DFT results

We ran rev-vdW-DF2//r²SCAN+rVV10 on the reaction SiH4(g) → SiH3* + H* (dissociative adsorption; SiH3 goes to the Ge atom and H to the Si atom) at the two atoms of one dimer (bare Si and bare Ge) on clean silicon (001) surface with a 2×1 reconstruction (surface cell area 2.36 nm²) (remark: not checked against measurements) and found that its E_ads before reaction (negative = bound) is -0.43 eV and its E(product) − E(separated reactants) is -1.67 eV.
We ran r²SCAN-D4//PBE0-D3(BJ) on the gas-phase reaction GeMe3(NiPr2) → GeMe3(NHiPr) + propene (remark: not checked against measurements) and found that its single-step enthalpy barrier at 298 K is 252.4 kJ/mol.
When a Zn atom (neighbours O at 1.98, 2.00, 2.11, 2.14 and 2.24 Å; nearest metal Ga at 2.85 Å; 2.56 Å from the defect) at interstitial H (charge +1; as a hydroxyl; nearest metals Ga at 2.4 Å, In at 2.5 Å, Zn at 2.6 Å, In at 2.6 Å and Zn at 3.0 Å) in amorphous In-Ga-Zn oxide (In:Ga:Zn = 2:1:1) is calculated with r2SCAN meta-GGA (remark: such values missed their lab check; a learned potential made the glass), the C_Q (e²qQ/h) of ⁶⁷Zn is -9.0 MHz and the EFG asymmetry parameter η is 0.65.
When an O atom (neighbours Ga at 1.92 Å (which has 4 O), In at 2.23 Å (4 O), In at 2.23 Å (6 O); 3.18 Å from the defect) at an O vacancy holding one H (charge 0; as H on metal; the missing O was bonded to 1 In and 2 Ga; nearest metals In at 1.5 Å, Ga at 1.8 Å, Zn at 2.3 Å, Ga at 2.8 Å and Zn at 3.7 Å) in amorphous InGaZnO_x (In/Ga/Zn molar ratio 1/2/1) is calculated with r2SCAN meta-GGA (remark: a learned potential made the glass; this form is never the stable one in HSE06), the Ns↑ − Ns↓ in the atom's PAW sphere is 0.004 electrons and the p-projected spin density integrated over the atomic PAW sphere is 0.086 electrons.
We ran ωB97M-V//ωB97X-D3(BJ) on gaseous RhO(OH)2 (name: dihydroxooxorhodium) and found that its spin degeneracy of the electronic ground state is 2.
When the isolated neutral Br–In diatomic system (ΔE = E_pair − ΣE_atom, lowest electronic state identified) is calculated with scalar-relativistic CCSD(T) (remark: not checked against measurements), the interaction energy at a separation of 1 Å is 197.8 eV, the interaction energy at a separation of 1.1 Å is 125.7 eV, the interaction energy at a separation of 1.2 Å is 81.57 eV, the interaction energy at a separation of 1.3 Å is 53.47 eV, the interaction energy at a separation of 1.4 Å is 34.91 eV and the interaction energy at a separation of 1.5 Å is 22.33 eV.
We ran HSE06 hybrid DFT on interstitial Fe in α-Al2O3 [R-3c] (charge -1, spin 1/2, about C1 symmetry, nucleus: O with 4 Al at 1.87 to 1.98 Å, 2.53 Å from the atom with the most spin) (remark: this charge is never the stable one) and found that its p-projected spin magnetization within the atom's PAW sphere is 0.011 electrons.
When antipolar orthorhombic (Pbca) HfO2 with Al on 3.12% of the cation sites and Ta on 3.12% of the cation sites (stress-free, one quasi-random Hf30AlTaO64 cell) is calculated with r²SCAN+rVV10, the effective coordination number of aluminum is 5.5, the mean bond length at Al sites is 1.980 Å, the effective coordination number of hafnium is 6.8, the mean bond length at Hf sites is 2.132 Å, the effective coordination number of tantalum is 6.7 and the mean bond length at Ta sites is 2.046 Å.
When the second transition state of Si-O bond rupture in the wet etching of SiO2 by aqueous H2F3⁻ (cluster model Si(OSiH3)2F-OSiH3) (3 further explicit waters, etchant at 1 mol/L, associative path; at this point: Si-O breaks and 2 H transfers) is calculated with ωB97M-V/SMD//B3LYP-D4, the WBI(Si–O_leaving) is 0.20, the IAO charge on the central Si atom is 2.01 e and the IAO atomic charge on the departing O atom is -0.88 e.
When the reaction Ta(HI)NI* → TaNI* + HI* on N-terminated ε-TaN(10-11) is calculated with harmonic transition-state theory on optB88-vdW//rev-vdW-DF2 (remark: the same calculation in rev-vdW-DF2 missed its lab check on barriers), the log10 of the forward rate constant in s⁻¹ at 200 °C is 7.9, the log10 of the forward rate constant in s⁻¹ at 300 °C is 8.6, the log10 of the forward rate constant in s⁻¹ at 400 °C is 9.1 and the 300 °C reverse rate constant per site at unit coverages, log10(k/s⁻¹) is 7.2.
We ran r2SCAN meta-GGA on the point defect Ru_Al in w-aluminum nitride (lowest-energy structure taken separately for each charge) (remark: not checked against measurements) and found that its algebraically smallest eigenvalue of Pij, the elastic dipole tensor, in the 0 charge state (positive if the crystal expands) is 0.8 eV, its second-largest principal component of the elastic dipole tensor for charge state 0 (positive if the defect expands the lattice) is 6.5 eV and its elastic dipole tensor, max. principal value (q = 0, > 0 for expansion) is 12.0 eV.
When gaseous MoO2(NH2) (name: amidodioxomolybdenum) is calculated with binary-encounter-Bethe (BEB) theory on Hartree-Fock orbitals with an ωB97M-V threshold (remark: not checked against measurements; Hartree-Fock's electronic state may differ from DFT's), the peak electron-impact total ionization cross section (TICS) is 8.93 Å² and the electron energy at which the ionization cross section peaks is 91 eV.
We ran PBE0-D3(BJ)//ωB97X-D3(BJ) on the gas-phase dissociation Si(OMe) → Si + OCH3 (remark: not checked against measurements) and found that its bond dissociation energy at 0 K is 4.38 eV.
When Re4YSi2 [P4_2/mnm] (relaxed using the r2SCAN functional) is calculated with HSE06 hybrid DFT, the average Fermi velocity is 4.88 ×10⁵ m/s.
We ran rev-vdW-DF2 on the reaction NH* + O* → OH* + N* on Si-terminated CoSi2(111) precovered with 5.4 SiCl per nm² (1.12 nm² surface supercell) (remark: this method missed its lab check on clean surfaces' barriers; a lower minimum lies just before the saddle; only an estimate, as no saddle converged; the top lies below the separated reactants or products) and found that its reaction barrier referenced to the separately adsorbed reactants is 0.34 eV.
When the point defect H_i in zinc-blende indium(III) phosphide (most stable configuration on the diffusion path) is calculated with GGA-PBEsol (remark: the same calculation in r2SCAN missed its lab check), the minimum principal component of the elastic dipole tensor, charge state +1, Fermi level at the valence band maximum (positive for expansion) is 5.0 eV, the P2 (principal elastic dipole components ordered P1 ≤ P2 ≤ P3, positive = expansive), q = +1, EF = E_VBM is 5.0 eV and the maximum principal elastic dipole, charge +1, EF − E_VBM = 0 (positive for expansion) is 7.7 eV.